DFT results

According to MS2, HfZr2SiO8 (C2/m, No. 12) (-2% uniaxial strain parallel to [100]) has a directionally averaged hole effective mass (harmonic mean) of 2.612 mₑ, an E(ε) − E(0) of 2.209 meV/atom and a σ_uniaxial (tensile > 0) of -2.898 GPa.
According to r2SCAN meta-GGA, Ta2O5 (Cmmm, No. 65) (-1.5% uniaxial strain parallel to [100]) has a directionally averaged hole effective mass (harmonic mean) of 2.208 mₑ.
According to DFT-LDA, LaInO3 (P3m1, No. 156) (remark: doubtful) has a directionally averaged hole effective mass (harmonic mean) of 1.691 mₑ.
At the DFT (PBE) level, TiGeO4 (Pmmm) (on the lattice of SnGeO4) shows a directionally averaged hole effective mass (harmonic mean) of 1.823 mₑ.
According to optB88-vdW, Sc2TiSiO7 (Cm) (-0.5% uniaxial strain along [100]) (remark: doubtful: the k-points may have missed a band edge, or a crossing of bands) has a directionally averaged hole effective mass (harmonic mean) of 4.292 mₑ.
At the DFT (PBEsol) level, In4AlP5 (Cm, No. 8) (using the In4AlAs5 cell parameters) shows a directionally averaged hole effective mass (harmonic mean) of 0.088 mₑ.
According to DFT (PBEsol), TiSi2O6 (C2, No. 5) has a directionally averaged hole effective mass (harmonic mean) of 2.731 mₑ.
According to PBE+D3(BJ), SnCdO2 (P4mm, No. 99) has a directionally averaged hole effective mass (harmonic mean) of 0.738 mₑ.
According to r2SCAN+D3(BJ), SnGe2SiO8 (C2/m, No. 12) (biaxially strained by +3% in the (001) plane) has a directionally averaged hole effective mass (harmonic mean) of 1.540 mₑ.
According to DFT (PBE), La3AgSiS7 (P63, No. 173) has a directionally averaged hole effective mass (harmonic mean) of 1.331 mₑ.
According to PBE+D3(BJ), HfZrTi2O8 (Pmm2) (remark: doubtful) has a directionally averaged hole effective mass (harmonic mean) of 1.161 mₑ.
At the DFT (PBE) level, YScInN3 (P3m1) (+4.5% shear strain between [11-20] and [1-100]) shows a directionally averaged hole effective mass (harmonic mean) of 0.452 mₑ, an E(ε) − E(0) of 9.285 meV/atom and a tangential stress of 5.051 GPa.
According to DFT (PBE), NaAgGa2S4 (C2/m, No. 12) (under 1 GPa) has a directionally averaged hole effective mass (harmonic mean) of 0.685 mₑ.
At the DFT (PBEsol) level, CdSnO3 (C2/m, No. 12) (remark: doubtful) shows a directionally averaged hole effective mass (harmonic mean) of 1.343 mₑ.
At the GLLB-SC level, HfPtS4 (P2/m, No. 10) shows a directionally averaged hole effective mass (harmonic mean) of 0.570 mₑ.
At the rev-vdW-DF2 level, W3MoTe8 (P-6m2, No. 187) (-2.4% uniaxial strain parallel to [11-20]) shows a directionally averaged hole effective mass (harmonic mean) of 0.534 mₑ, an E(ε) − E(0) of 6.258 meV/atom and a σ_uniaxial (tensile > 0) of -3.342 GPa.